First-principles data

[r²SCAN+rVV10] isolated Mo adatom on Cu(111) with 25% Bi in the top layer (remark: the adatom is metastable, as it's lower once it enters or rearranges the surface; functionals disagree on its spin; the added element's arrangement is assumed): ΔE_ex (exchange with a surface atom) = -1.421 eV
[DFT (PBEsol)] isolated Ru adatom on Mo(110) with 25% Cr in the top layer (remark: the added element's arrangement is assumed): ΔE_ex (exchange with a surface atom) = 0.619 eV
[r²SCAN+rVV10] isolated Ru adatom on W(110) with 25% Pd in the top layer (remark: a lower site may have been missed; the added element's arrangement is assumed): ΔE_ex (exchange with a surface atom) = -0.756 eV
[r²SCAN+rVV10] Ru on Ir(111)-supported pseudomorphic bilayer Cu (one adatom) (remark: the adatom is metastable, as it's lower once it enters or rearranges the surface; it's partly embedded in the top layer; the added element's arrangement is assumed): ΔE_ex (exchange with a surface atom) = -0.776 eV
[r²SCAN+rVV10] single Ru adatom on a pseudomorphic Cu bilayer on Ru(0001) (remark: the adatom is metastable, as it's lower once it enters or rearranges the surface; the added element's arrangement is assumed): ΔE_ex (exchange with a surface atom) = -0.684 eV
[r²SCAN+rVV10] a single Mo adatom on Ta(110) with Pt in a quarter of its top layer (remark: the added element's arrangement is assumed): ΔE_ex (exchange with a surface atom) = -0.563 eV
[RPBE] isolated Ru adatom on Co(0001) with 25% Mg in the top layer (remark: the added element's arrangement is assumed): ΔE_ex (exchange with a surface atom) = -0.139 eV